When Mn on In's site in zinc-blende InAs [F-43m] (with the pure elements as reservoirs) is calculated with DFT-HSE06 (remark: a hybrid suits this metal reservoir poorly; not checked against measurements), the midgap formation energy is 0.06 eV, the ground-state defect charge for EF − EV = Eg/2 is -1 e, the formation energy at the VBM for charge state 0 is 0.14 eV and the formation energy at the VBM for charge state -1 is 0.27 eV.
When the reaction SiBrCl3* → SiBrCl2* + Cl* on Sc/Si-terminated ScSi(010) (axes c < a < b) is calculated with r2SCAN+rVV10//rev-vdW-DF2 (remark: the same calculation in rev-vdW-DF2 missed its lab check; it probably has a faster way to split; no saddle, as the path falls straight to the products; a reactant or product has no intact minimum), the highest energy on the proposed pathway, relative to the vapour-phase reactant is -0.43 eV.
We ran r2SCAN ΔSCF on an In atom (with a share of the trapped electrons; neighbours O at 2.12, 2.24, 2.30, 2.47 and 2.52 Å; nearest metal In at 3.07 Å; 2.64 Å from the defect) at interstitial H (charge -1; as a hydroxyl; nearest metals In at 2.3 Å, Zn at 2.5 Å, In at 2.6 Å, Zn at 2.8 Å and In at 2.9 Å) in amorphous In-Ga-Zn oxide (In:Ga:Zn = 4:2:3) (remark: not checked against measurements; a learned potential made the glass; metals trap two of the electrons, and in HSE06 such forms are almost never as stable as charge +1; includes a lasting rearrangement of the glass; without the cell's charged background, about 0.2 eV higher per unit of positive charge) and found that its In 3d core-level binding energy shift relative to the In average in the defect-free film is -0.20 eV.
We ran r2SCAN+rVV10 on Cr-substituted AlN in the layered hexagonal phase, kept flat, with Cr at 33.3% cation-site occupancy (stress-free, Al32Cr16N48 SQS supercell, one configuration) (remark: not checked against measurements; a structure has almost no gap, so the k-mesh may be too coarse; an electronic state is unsure; sensitive to the k-mesh or electronic state) and found that its relative energy with respect to the wurtzite phase is 22.2 meV per formula unit.
When the reaction SiH* → H* + Si* on Mo(110) precovered with 6.2 Br per nm² (1.12 nm² cell) is calculated with harmonic transition-state theory on rev-vdW-DF2 (remark: this method missed its lab check on clean surfaces' barriers), the log10(kf/s⁻¹) at 200 °C is 8.8, the log10(kf/s⁻¹) at 300 °C is 9.6, the log10(kf/s⁻¹) at 400 °C is 10.2 and the log10 of the site-normalized backward rate constant in s⁻¹ at unit coverages, 300 °C is 8.7.
We ran harmonic transition-state theory on r2SCAN+rVV10//rev-vdW-DF2 on *CH3O → *CH3 + *O on the Ni/Si-terminated NiSi(111) facet (remark: the same calculation in rev-vdW-DF2 missed its lab check on barriers) and found that its log10(kf/s⁻¹) at 200 °C is -2.1, its log10(kf/s⁻¹) at 300 °C is 0.7, its log10(kf/s⁻¹) at 400 °C is 2.6 and its log10 of the site-normalized backward rate constant in s⁻¹ at unit coverages, 300 °C is -13.0.
When an O atom (bonded to 2 In and 1 Ga; 2.70 Å from the defect) at an O vacancy holding two H (charge 0; as two H on metals; the missing O was bonded to 2 Ga and 1 Zn; nearest metals Ga at 1.9 Å, Zn at 2.1 Å, Ga at 2.2 Å, In at 3.4 Å and Ga at 3.7 Å) in low-density a-InGaZnO4 (ρ = 5.24 g/cm³) is calculated with DFT-r2SCAN (remark: not checked against measurements; a learned potential made the glass; with the core hole its sign may differ), the initial-state oxygen 1s core-electron binding energy minus its mean value in the film without defects is -0.09 eV and the O 1s BE shift (initial state only, same atom, defective minus pristine) is -0.08 eV.
We ran r2SCAN ΔSCF on r2SCAN+rVV10 geometries on an N atom (bonded to 2 C and Sn, and to Al of the surface; N-C 1.47 Å, N-Sn 2.45 Å, N-surface Al 1.98 Å; one of 2 alike) of intact adsorbed Sn(NMe2)4 on bare (110) face of NiAl (surface coverage 1.08 nm⁻²) (remark: its lab check passed, but had no case like this; partly dissociated, with a bond stretched by over 18%) and found that its Fermi-referenced N 1s XPS binding energy calibrated to a single measured peak is 397.89 eV.
When interstitial molecular O2 in amorphous In-Ga-Zn-O with In:Ga:Zn of 1:1:4 (referenced to O2 gas with the Fermi level at the bottom of the conduction band, in the configuration beside a void that for defect charge 0 is triplet O2, one oxygen atom bonded to no metal and the other to zinc at 2.38 Å) is calculated with HISS (remark: a learned potential made the glass; not checked against measurements, and a related check on crystals missed; without dispersion; one site in one model), the energy required to form the defect in charge state 0 is 1.44 eV, the energy required to form the defect in charge state -1 is 0.05 eV and the energy required to form the defect in charge state -2 is -1.07 eV.
We ran PBE0-D3(BJ)//ωB97X-D3(BJ) on loss of neutral AlCl2 on electron ionization of gaseous AlCl2(OCH2CF3) to leave a rearranged OCH2CF3⁺ cation and 2 free electrons (remark: not checked against measurements) and found that its thermodynamic threshold (T = 0 K) is 12.69 eV.
We ran transition-state theory on HSE06-D3(BJ)//r2SCAN+rVV10 on the reaction PH3(g) → PH2* + H* (dissociative adsorption; PH2 goes to the Si atom and H to the Ge atom) at the two atoms of one dimer (bare Si and bare Ge) on clean Si(001)-2×1 (2.36 nm² cell) (remark: r2SCAN+rVV10 missed its lab check on barriers) and found that its log10 of the gas-surface reaction rate in s⁻¹ per free site at a reactant gas pressure of 1 Torr and 600 °C is 4.7, its log10 of the gas-surface reaction rate in s⁻¹ per free site at a reactant gas pressure of 1 Torr and 800 °C is 4.3, its log10 of the gas-surface reaction rate in s⁻¹ per free site at a reactant gas pressure of 1 Torr and 1000 °C is 4.1, its log10 k_ads→TS (k in s⁻¹) at 400 °C is 5.7, its log10 k_ads→TS (k in s⁻¹) at 600 °C is 7.2 and its log10 k_ads→TS (k in s⁻¹) at 800 °C is 8.3.
We ran optB86b-vdW on a 4-layer stack of H-MoTe2 in AbA BaB AbA BaB stacking (sites lettered from the bottom, anions in capitals) (remark: not checked against measurements) and found that its lattice constant set equal to that of the freestanding monolayer is 3.518 angstrom, its interlayer binding energy Eb per interface is 26.14 meV/Å², its potential step ΔV (upper minus lower vacuum) is 0.0 mV and its out-of-plane 2D polarisation (positive upwards) is 0.000 pC/m.